orthorhombic AlIn2As3 (Cmc21, #36) by r²SCAN => harmonic average of the effective mass of holes over crystal directions 0.164 m_0, Voigt–Reuss–Hill shear modulus 33.06 GPa, E_VRH 84.51 GPa, mixing energy relative to InAs and AlAs in the P63mc structure -0.164 meV atom⁻¹, Hill-averaged Poisson ratio 0.278, H_V (empirical estimate) 4.992 GPa
NiMoF6 (R-3) by r2SCANh => calculated occupied-unoccupied gap 1.705 eV, maximum site-projected spin moment 1.778 μ_B
tetragonal Sr2Pd5P2 (P4/mmm, #123), neutral missing strontium atom (12-fold site), 36-atom simulation cell, with respect to the elemental phases by PET-OMat-S (machine-learned potential) => formation energy E_f 2.23 eV
tetragonal LaYAu4 (P4/mmm, #123) by r2SCAN+rVV10 => formation energy -0.85 eV per atom
orthorhombic Mg3SiGe (Pmc21, #26) by GGA-PBEsol => DOS near E_F (about ±0.4 eV) 0.295 states/eV per atom, mixing energy relative to Mg3Si2 and Mg3Ge2 in the P4/mbm structure 3.354 meV atom⁻¹
3R-indium monoselenide, selenium-site beryllium (site 1 of 2), 1 out of 14 by DD-r2SCANH (remark: doubtful: the k-mesh, or the interpolation on it, may be too coarse) => calculated widest band gap in the vicinity of the Fermi level 1.080 eV, calculated occupied-unoccupied gap 1.080 eV; vs observed: undoped InSe (γ, R3m): band gap = 1.26 eV (single crystal, 300 K, direct)
rhombohedral CoOsF6(11-20) slab (R-3, #148), 7.8 Å thick by HSE => E_vac − E_VBM 8.02 eV
orthorhombic RhCo6Pd (Amm2, #38) by GGA-PBEsol => V/N 11.4 Å3/atom
cubic Zr7In (Fm-3m, #225), neutral missing zirconium atom (next to 2 In and 10 Zr), 32-atom cell, In-rich growth conditions by PET-MAD-S 1.6 (machine-learned potential) => formation energy E_f 1.80 eV
tetragonal MgZr4Cu (P4/mmm, #123), magnesium-site calcium, 1 out of 4 by r²SCAN => unit-cell edge length a 3.172 Å, length of lattice vector c 13.11 Å, mean dopant–neighbour distance over the 12 closest atoms 3.373 Å, relative change in volume per atom 3.246 %
tetragonal MoRu3Al2(110) slab (P4/mmm, #123), 6.3 Å thick by HSEsol => E_vac − E_F 5.00 eV
monoclinic BaWO4 (barium tungstate) (C2/c, #15), tungsten-site antimony, 1 out of 4 by r²SCAN => unit-cell edge length a 8.034 Å, unit-cell parameter b 12.59 Å, length of lattice vector c 5.681 Å, mean dopant–neighbour distance over the 4 closest atoms 1.891 Å, relative change in volume per atom 0.476 %
CuAlF6 (R-3), (11-20) surface, 9.7 Å film by LDA+U => net magnetic moment μ 0.12 Bohr magnetons per atom
orthorhombic Na2CoS2 (Ibam, #72), sulfur-site arsenic, 1 out of 12 by PBEsol+DMFT => largest screened d-shell local moment in the paramagnetic phase 1.871 μ_B, largest instantaneous d-shell moment m_inst 2.078 μ_B
tetragonal ScPd5In2 (I4/mmm, #139), neutral missing scandium atom, 32-atom simulation cell, with respect to the elemental phases by GGA-PBEsol => formation energy E_f 4.87 eV
AuAg2 (I4/mmm) by r²SCAN => DOS near E_F (about ±0.4 eV) 0.267 states/eV per atom
tetragonal AuCu2Zn (I4/mmm, #139) by r2SCAN+SOC => formation energy -0.13 eV per atom
NbW2S5Te, neutral missing sulfur atom (site 4 of 5) in a sheet, 27-atom simulation cell, with respect to the elemental phases by GGA-PBEsol => formation energy E_f 3.08 eV
monoclinic CaTl2I4(100) slab (C2/m, #12), 13.0 Å thick by SevenNet-l3i5 (machine-learned potential) (remark: doubtful: the cells may differ in a second way, such as a distortion that only some of them made, so their differences needn't come from the stated change) => γ_surf 0.03 J/m²
Pt2Cu3Al2 (R3m), neutral Cu vacancy (next to 6 Al and 6 Cu), 28-atom cell, from the pure elements by r²SCAN => formation energy E_f 1.08 eV
cubic Ba3SiO5 (tribarium silicate) (P-43m, #215), silicon-site antimony, 1 out of 4 by OFR2 => net spin magnetization integrated over the cell 0.999 μ_B, maximum site-projected spin moment 0.133 μ_B
rhombohedral Ti3Mo2(0001) slab (R-3m, #166), 9.1 Å thick by r²SCAN => DOS near E_F (about ±0.2 eV) 1.271 states/eV per atom
monoclinic ordered CuAlS1.5Se0.5 (C2, #5), copper-site cobalt, 1 out of 8 by r²SCAN => net spin magnetization integrated over the cell 2 μ_B, maximum site-projected spin moment 1.786 μ_B
hexagonal CaCu2Zn3 (P6/mmm, #191), neutral missing zinc atom, 36 atoms per supercell by r²SCAN => DOS near E_F (about ±0.4 eV) 0.433 states/eV per atom
monoclinic ordered ScIn2Te1.5S2.5 (Pm, #6) by rev-vdW-DF2 => formation energy -0.87 eV per atom
monoclinic SrV2O6 (strontium metavanadate) (C2/m, #12), strontium-site silver, 1 out of 6 by SOGGA11 (remark: doubtful: it includes the strain energy of another functional's geometry) => ΔE_sub 6.93 eV
rhombohedral LuOBr (lutetium oxybromide) (R-3m, #166) by HSE06+D3 => unit-cell edge length a 3.751 Å, length of lattice vector c 29.90 Å, density 7.409 g/cm3, mean NN distance 2.450 Å, average interlayer distance d 9.966 Å
V2MnBr6 (C2/m), sheet, 2 layers by HSE12 (remark: not the ground state) => net magnetic moment μ 1.22 Bohr magnetons per atom
monoclinic Mn2V3O8 (C2/m, #12), manganese-site bismuth, 1 out of 4 by r²SCAN => unit-cell edge length a 10.82 Å, unit-cell parameter b 5.899 Å, length of lattice vector c 4.918 Å, mean dopant–neighbour distance over the 6 closest atoms 2.336 Å, relative change in volume per atom 4.966 %
hexagonal Ba4CaInAl5 (P-6m2, #187), neutral antisite indium on the calcium sublattice, 44 atoms per supercell by r²SCAN => DOS near E_F (about ±0.4 eV) 0.505 states/eV per atom
InAlO3 (R3), Zn substituting for Al (site 2 of 2), 1 in 8 by PET-OMat-S (machine-learned potential) => ΔE_sub 4.94 eV
tetragonal Au3SnSb2(100) slab (I4/mmm, #139), 8.0 Å thick by vdW-DF2 (remark: doubtful) => DOS near E_F (about ±0.2 eV) 0.516 states/eV per atom